Simulation summary

nickel disilicide (Fm-3m, cubic), vacancy-mediated silver diffusion, starting from Ag on Ni's site and a vacancy of Ni, whose lowest pair has Ag moved to Si's site / optB86b-vdW on r²SCAN geometries (remark: not checked against measurements; the host rearranges differently round the pair and the lone vacancy) / binding energy of the solute–vacancy pair (positive values mean binding): 0.84 eV
intermediate of the gas-phase ligand exchange MoCp2Cl2 + Al(CH3)3 → Mo(CH3)Cp2Cl + Al(CH3)2Cl, singlet, whose only reacting bonds are the old Al-C and the new Al-Cl, off the path / PW6B95-D3(BJ)//ωB97X-D3(BJ) (remark: not checked against measurements; spin-contaminated) / enthalpy minus the summed enthalpies of the isolated reactants, all at 298 K: 9.3 kJ/mol
solid Yb(C11H24N3)(C5H5)2 (C11H24N3 has SMILES CC(C)[N-]C(=NC(C)(C)C)NC(C)C), molecular crystal, space group Pbca, 8 formula units per primitive cell / r²SCAN+rVV10//rev-vdW-DF2 (remark: the same calculation in rev-vdW-DF2 missed its lab check on differences between like compounds) / sublimation energy excluding zero-point and thermal contributions: 143.4 kJ/mol / latent heat of sublimation at 298 K, estimated by subtracting 2RT from the static energy: 138.4 kJ/mol
gas-phase dissociative electron attachment e⁻ + V(tBu)Cl3 → V(tBu)Cl2 + Cl⁻ / ωB97M-V//ωB97X-D3(BJ) (remark: not checked against measurements) / E_th (thermochemical, 0 K): -0.26 eV
MgO (Fm-3m), F on O's site next to a vacancy of Mg, charge 0, spin 1/2, about C4v symmetry, nucleus: O with 5 Mg at 2.14 to 2.23 Å, with the most spin / r²SCAN on HSE06 geometries (remark: HSE06, which gave the structure, may spread the hole too far; in a test radical the isotropic part was over 25% off the all-electron value) / a_iso(¹⁷O): -76.8 MHz / anisotropic part b of the ¹⁷O hyperfine interaction (A∥ = a_iso + 2b): -91.3 MHz
hexagonal La2O3 (P-3m1), Al on La's site next to Ge on La's site, charge -3, at a 4-fold site of O, C1 symmetry, local vibrational mode: the 3rd highest of 4 / PBEsol at r²SCAN's lattice (remark: its lab check passed, but had no case like this) / wave number within the harmonic approximation: 636 cm-1
initially clean Si(111)-(2×2) adatom–rest-atom surface after adsorption of 2.6 Br atoms per nm², removal of one surface atom as SiBr(g), 1.53 nm² cell / RPBE//r²SCAN+rVV10 (remark: not checked against measurements; an upper bound) / removal energy of the most easily removed site found, with surface species providing any ligands: 3.90 eV
single quintuple layer of Al2S2Se in the α-In2Se3 type with S-Al-Se-Al-S atomic sheets from the bottom, in a form with sixfold metals and the middle anion centred (AbCaB), on the polar form's lattice / LDA (remark: not checked against measurements) / relative energy (polar phase set to zero): -51.28 meV per 5-atom cell